Computed values

| Compound | Space group | Method | Density of states within about 0.4 eV of the Fermi level [states/eV per atom] |
|---|---|---|---|
| In₄GaSb₅ | Cm | PBEsol | 0.044 |